Simulation summary

formula & case & method & E_vac − E_CBM [eV] & experimental value \\
\hline
beta-Si3N4(0001) surface & d_slab = 7.3 Å & RPBE+D3(BJ) & 3.96 & Si3N4 (amorphous): electron affinity = 2.1 eV \\